According to ωB97M-V//ωB97X-D3(BJ), the gas-phase dissociation GaH2(NEtMe)⁺ → GaH2⁺ + NEtMe (remark: not checked against measurements) has a dissociation energy at 0 K of 2.55 eV.
At the ωB97M-V//ωB97X-D3(BJ) level, the gas-phase dissociation AsH(iPr)⁺ (rearranged) → As(iPr)⁺ + H (remark: not checked against measurements) shows a dissociation energy at 0 K of 3.03 eV.
At the ωB97M-V//ωB97X-D3(BJ) level, the gas-phase dissociation TiCl3(NHMe)⁺ → TiCl3 + NHMe⁺ (rearranged) (remark: not checked against measurements; unsure, as CCSD(T) disagrees; the ion is at best metastable) shows a dissociation energy at 0 K of -0.19 eV.
According to ωB97M-V//ωB97X-D3(BJ), the gas-phase dissociation Ir(acac)2⁻ → Ir(acac)⁻ + acac (acac: acetylacetonato) (remark: not checked against measurements; a ground state's spin is unsure) has a dissociation energy at 0 K of 5.29 eV.
At the ωB97M-V//ωB97X-D3(BJ) level, the gas-phase dissociation ZrCpBr⁻ → ZrBr⁻ + Cp (remark: not checked against measurements; a ground state's spin is unsure) shows a dissociation energy at 0 K of 4.57 eV.
According to ωB97M-V//ωB97X-D3(BJ), the gas-phase dissociation [(MgF2)2]⁺ → MgF2⁺ + MgF2 (remark: not checked against measurements) has a dissociation energy at 0 K of 3.21 eV.
At the ωB97M-V//ωB97X-D3(BJ) level, the gas-phase reaction TeCl(NCO)⁻ → Te(NCO) + Cl⁻ (remark: not checked against measurements) shows a dissociation energy at 0 K of 1.60 eV.
According to ωB97M-V//ωB97X-D3(BJ), the gas-phase dissociation RhCp(CO)(py)⁺ → RhCp(CO) + pyridine⁺ (py: pyridine) (remark: not checked against measurements; a ground state's spin is unsure) has a dissociation energy at 0 K of 4.62 eV.
At the ωB97M-V//ωB97X-D3(BJ) level, the gas-phase reaction SiHFCl<sub>2</sub>⁻ → SiHFCl⁻ + Cl (remark: not checked against measurements) shows a dissociation energy at 0 K of 3.01 eV.
According to ωB97M-V//ωB97X-D3(BJ), the gas-phase dissociation SnH2(tBu)⁻ → SnH2⁻ + tBu (remark: not checked against measurements) has a dissociation energy at 0 K of 2.02 eV.
At the ωB97M-V//ωB97X-D3(BJ) level, the gas-phase reaction MoF<sub>2</sub>Cl<sub>3</sub>⁻ → MoF<sub>2</sub>Cl<sub>2</sub> + Cl⁻ (remark: not checked against measurements) shows a dissociation energy at 0 K of 2.70 eV.
According to ωB97M-V//ωB97X-D3(BJ), the gas-phase dissociation SnH(NH2)3⁺ → Sn(NH2)3 + H⁺ (remark: not checked against measurements) has a dissociation energy at 0 K of 7.99 eV.
At the ωB97M-V//ωB97X-D3(BJ) level, the gas-phase dissociation Ir(acac)(C4H6)⁺ → Ir(C4H6) + acac⁺ (rearranged) (acac: acetylacetonato, ligand: butadiene) (remark: not checked against measurements) shows a dissociation energy at 0 K of 6.53 eV.
According to ωB97M-V//ωB97X-D3(BJ), the gas-phase dissociation TiF4(AsH3)⁺ (in loosely held pieces) → TiF3(AsH3) + F⁺ (remark: not checked against measurements) has a dissociation energy at 0 K of 13.33 eV.
According to ωB97M-V//ωB97X-D3(BJ), the gas-phase dissociation ZnMe(OCH2CF3)⁺ → ZnMe⁺ + OCH2CF3 (remark: not checked against measurements) has a dissociation energy at 0 K of 1.59 eV.
According to ωB97M-V//ωB97X-D3(BJ), the dissociation of gaseous Fe(NO)<sub>2</sub>⁻ into Fe(NO)⁻ and NO (remark: not checked against measurements; spin-contaminated; a species has a lower electronic state than the one used; the ion may have a lower form) has a dissociation energy at 0 K of 1.93 eV.
At the ωB97M-V//ωB97X-D3(BJ) level, the gas-phase dissociation GaF3(NCMe)⁺ → GaF2(NCMe) + F⁺ (NCMe: acetonitrile) (remark: not checked against measurements) shows a dissociation energy at 0 K of 11.27 eV.
At the ωB97M-V//ωB97X-D3(BJ) level, the gas-phase dissociation SnH2(NHMe2)⁻ (in loosely held pieces) → SnH2⁻ + HNMe2 (remark: not checked against measurements) shows a dissociation energy at 0 K of 0.30 eV.
At the ωB97M-V//ωB97X-D3(BJ) level, removal of one neutral bromine atom from SnH<sub>2</sub>Br<sub>2</sub>⁺ in vacuum to leave SnH<sub>2</sub>Br⁺ (remark: not checked against measurements) shows a dissociation energy at 0 K of 1.03 eV.
According to ωB97M-V//ωB97X-D3(BJ), the gas-phase dissociation Mo(vinyl)F5⁺ (rearranged) → Mo(vinyl)F4 + F⁺ (remark: not checked against measurements) has a dissociation energy at 0 K of 12.26 eV.
According to ωB97M-V//ωB97X-D3(BJ), the gas-phase dissociation Mo(EtCp)2H2⁻ → Mo(EtCp)H2⁻ + EtCp (remark: not checked against measurements; the double hybrid and the other functionals disagree; a ground state's spin is unsure; the ion is at best metastable) has a dissociation energy at 0 K of 3.34 eV.
According to ωB97M-V//ωB97X-D3(BJ), the gas-phase reaction MoCl(NH<sub>2</sub>)⁻ → Mo(NH<sub>2</sub>)⁻ + Cl (remark: not checked against measurements; a ground state's spin is unsure) has a dissociation energy at 0 K of 4.97 eV.
According to ωB97M-V//ωB97X-D3(BJ), the gas-phase fragmentation of the rearranged LaI<sub>3</sub>⁺ cation to LaI<sub>2</sub>⁺ and atomic iodine (remark: not checked against measurements; includes a large, rough spin-orbit shift) has a dissociation energy at 0 K of 1.10 eV.
At the ωB97M-V//ωB97X-D3(BJ) level, the gas-phase dissociation ReO2(OMe)⁻ → ReO(OMe) + O⁻ (remark: not checked against measurements) shows a dissociation energy at 0 K of 6.99 eV.
According to ωB97M-V//ωB97X-D3(BJ), the dissociation of Cr(CO)<sub>6</sub>⁺ into Cr(CO)<sub>5</sub>⁺ and CO in the gas phase (remark: not checked against measurements; far from the other functionals; the double hybrid and the other functionals disagree; may be wrong, to judge by measurements; a ground state's spin is unsure) has a dissociation energy at 0 K of 1.34 eV.
At the ωB97M-V//ωB97X-D3(BJ) level, the gas-phase dissociation GaMe2(SiMe3)⁻ → GaMe2 + SiMe3⁻ (remark: not checked against measurements) shows a dissociation energy at 0 K of 2.21 eV.
At the ωB97M-V//ωB97X-D3(BJ) level, the gas-phase dissociation dmap⁺ (rearranged) → (CH3)2NCH2C(O)CH3 + H⁺ (parent molecule: 1-dimethylamino-2-propoxyl radical) (remark: not checked against measurements) shows a dissociation energy at 0 K of 9.29 eV.
According to ωB97M-V//ωB97X-D3(BJ), the gas-phase dissociation SiHMe2⁺ → SiMe2⁺ + H (remark: not checked against measurements) has a dissociation energy at 0 K of 3.85 eV.
According to ωB97M-V//ωB97X-D3(BJ), the gas-phase dissociation Mo(EtCp)(CO)2(NO)⁻ → Mo(EtCp)(CO)2 + NO⁻ (remark: not checked against measurements) has a dissociation energy at 0 K of 3.81 eV.
According to ωB97M-V//ωB97X-D3(BJ), the gas-phase dissociation Sn(OMe)4⁺ → Sn(OMe)3 + OCH3⁺ (rearranged) (remark: not checked against measurements) has a dissociation energy at 0 K of 0.95 eV.
At the ωB97M-V//ωB97X-D3(BJ) level, the dissociation of WF<sub>4</sub>(OH)⁺ into WF<sub>4</sub>⁺ and OH in the gas phase (remark: not checked against measurements) shows a dissociation energy at 0 K of 4.36 eV.
According to ωB97M-V//ωB97X-D3(BJ), the gas-phase dissociation MoCl(NCMe)2⁺ → Mo(NCMe)2⁺ + Cl (NCMe: acetonitrile) (remark: not checked against measurements) has a dissociation energy at 0 K of 3.32 eV.